Simulation summary

- Ru substituting for Cu at the (211) twin boundary in θ-CuAl2, most stable site, one solute atom per 0.74 nm²: DFT (r2SCAN) distance between the ruthenium solute and its closest aluminum neighbor 2.44 Å, distance between the ruthenium solute and its closest copper neighbor 2.52 Å, volume of the Voronoi polyhedron around the Ru solute 11.9 Å^3